Rh (Fm-3m), (001) surface, 5.7 Å film | MACE-MPA-0 (machine-learned potential) | surface energy 2.32 J m-2
monoclinic gallium sesquioxide(1 0 0), 12.1 Å slab | WC (remark: doubtful: it includes the strain energy of another functional's geometry) | surface energy 0.74 J m-2
AlB2 (P6/mmm), (10-11) surface, 12.2 Å film | RPBE (remark: doubtful: it includes the strain energy of another functional's geometry) | surface energy 1.33 J m-2
Ta2Co (I4/mcm), (101) surface, 3.9 Å film | revPBE (remark: doubtful: it includes the strain energy of another functional's geometry) | surface energy 2.89 J m-2
TaWMo(0 1 0) (#38), 6.8 Å slab | DFT-r2SCAN | surface energy 3.23 J m-2
Ba2LaTaO6(0 1 0) (#12), 12.1 Å slab | SevenNet-l3i5 (machine-learned potential) | surface energy 0.94 J m-2
orthorhombic manganese monophosphide(1 0 0) (#62), 5.2 Å slab | DFT-PBE | surface energy 2.37 J m-2
InGaN2(0 1 0) (#26), 11.7 Å slab | DFT-PBEsol | surface energy 1.55 J m-2
hcp metallic silver(0001) (#194), 7.1 Å slab | EAM (force field) | surface energy 0.85 J m-2 [experiment: Ag (Fm-3m): mean surface energy = 1.14 J/m²]
Ca3Au(1 0 0) (#62), 7.8 Å slab | MACE-MPA-0 (machine-learned potential) | surface energy 0.50 J m-2
monoclinic zirconium(IV) oxide(0 0 1), 8.0 Å slab | DFT-PBE | surface energy 1.13 J m-2 [experiment: ZrO2 (monoclinic, P21/c): mean surface energy = 1.9 J/m² (surface enthalpy, derived from calorimetric data)]
In3P2Sb(1 0 0) (#119), 8.6 Å slab | DFT-PBEsol | surface energy 0.55 J m-2
AlSnN2Br(1 0 0) (#119), 3.7 Å slab | DFT-PBEsol | surface energy 0.37 J m-2
Co2NiSi6(10-10) (#164), 9.8 Å slab | DFT-PBEsol | surface energy 2.13 J m-2
Hf4CN(0 1 0) (#65), 7.6 Å slab | DFT-PBEsol (remark: doubtful: it includes the strain energy of another functional's geometry) | surface energy 2.34 J m-2
NaNCO(11-20) (#160), 3.5 Å slab | SevenNet-0 (machine-learned potential) | surface energy 0.15 J m-2
vacancy-ordered double perovskite dipotassium hexabromoplatinate(1 1 1), 11.5 Å slab | PW91 (remark: doubtful: it includes the strain energy of another functional's geometry) | surface energy 0.04 J m-2
TiMg(1 1 0) (#221), 7.1 Å slab | PET-OMat-S (machine-learned potential) | surface energy 1.32 J m-2
Co2Cu3(0 0 1) (#71), 18.4 Å slab | DFT-PBEsol | surface energy 2.00 J m-2
Ga3PAsSb(11-20) (#156), 8.1 Å slab | DFT-PBEsol | surface energy 0.58 J m-2
rutile VO2 (P42/mnm), (001) surface, 5.6 Å film | PET-OMat-S (machine-learned potential) | surface energy 1.23 J m-2
CuCrSe2 (R3m), (11-20) surface, 3.7 Å film | vdW-DF2 (remark: doubtful: it includes the strain energy of another functional's geometry) | surface energy 0.29 J m-2
quaternary Heusler VFeCoAl(1 1 0), 8.0 Å slab | DFT-PBEsol | surface energy 2.58 J m-2
3R-calcium disilicide(10-11), 19.4 Å slab | DFT-PBEsol | surface energy 1.03 J m-2
CaCdS2O8(0 1 0) (#38), 10.4 Å slab | SevenNet-l3i5 (machine-learned potential) | surface energy 0.19 J m-2
hcp elemental cadmium(0001), 13.2 Å slab | PBEsol+D3(BJ) (remark: doubtful: it includes the strain energy of another functional's geometry) | surface energy 0.70 J m-2 [experiment: Cd (phase not stated): mean surface energy = 0.67 J/m² (573 K)]
Pb4S2SeTe(1 0 0) (#12), 14.1 Å slab | DFT-r2SCAN | surface energy 0.39 J m-2
AlTaO4 (aluminum orthotantalate) (#13), (0 0 1)-oriented surface, 9.8 Å slab | DFT-r2SCAN | surface energy 1.72 J m-2
orthorhombic platinum monosilicide(0 1 0) (#62), 5.4 Å slab | DFT-PBEsol | surface energy 1.70 J m-2
TaNbP2(0 1 0) (#25), 11.6 Å slab | DFT-PBEsol | surface energy 3.01 J m-2
LiPd2Sn(1 1 0) (#225), 6.7 Å slab | DFT-r2SCAN (remark: doubtful: it includes the strain energy of another functional's geometry) | surface energy 0.98 J m-2
GaAl2AsSb2(11-20) (#156), 4.3 Å slab | DFT-PBE | surface energy 0.42 J m-2